Simulation summary

Calculations on Sc3GaN4 [Pm-3m] with PET-OMAD-S (machine-learned potential) yield a Hill-averaged shear modulus GH of 152.1 GPa, a modulus of elasticity (Hill average) of 362.1 GPa, a C11 of 383.2 GPa, a C12 of 100.8 GPa, a C44 of 159.8 GPa and a polycrystalline Poisson's ratio ν (Hill average) of 0.190.